Simulation summary

LAK on r2SCAN geometries predicts that an O atom (bonded to 3 In and 1 Zn; 2.91 Å from the defect) at interstitial H (charge -1; as H on metal; nearest metals In at 1.9 Å, Zn at 1.9 Å, Zn at 2.5 Å, In at 3.2 Å and In at 3.3 Å) in amorphous InGaZnO4 (cooled at 3 K/ps) (remark: such values missed their lab check; a learned potential made the glass; usually not the lowest form at this charge; includes a lasting rearrangement of the glass; the sign means little, as η is near 1) has a quadrupole coupling C_Q of ¹⁷O of 2.15 MHz.